Calculations on a Si vacancy near the interface of SiO2 on the polar faces of 4H-SiC (model 3) (3.2 Å into the 4H-SiC from interface 1, the Si face, (0001), of 4H-SiC against SiO2, at a site bonded to 4 C) with TASK (remark: one site in one model; a metastable level in HSE06; the defect moves or rebonds away from this site; the same calculation in HSE06 missed its lab check) yield a +1/-1 CTL referenced to the 4H-SiC VBM of 1.13 eV.